Mn solute at a symmetric Σ11 (332)/[1-10] tilt boundary in BCC Mo, substituting for Mo, 4.3 solute atoms per nm² by PBEsol + Landauer transport (remark: the same calculation in r2SCAN missed its lab check on pure metals' clean boundaries; what a magnetic solute adds depends strongly on the functional; the functionals differ on the solute's moment; may not be converged; its magnetic state is unsure) -> spin-up specific resistance 1.61 fΩ m², AR_↓ 1.61 fΩ m²